{"formula": "MgZnS₂", "sg": "#122", "xc": "DFT-r2SCAN", "modulus of elasticity in shear [GPa]": 27, "Young's modulus [GPa]": 71}
{"formula": "LiRhSi", "sg": "#129", "xc": "DFT-r2SCAN", "formation energy per atom [eV per atom]": -0.69}
{"formula": "Ca3ZnMnO6", "sg": "R-3c", "xc": "DFT-r2SCAN", "ρ [g/cm³]": 4.41, "decomposition energy (negative if stable) [meV/atom]": -1, "E_coh per atom [eV per atom]": 5.22}
{"formula": "RbPt₄Ge₄", "sg": "#87", "xc": "DFT-r2SCAN", "modulus of elasticity in shear [GPa]": 43, "Young's modulus [GPa]": 115}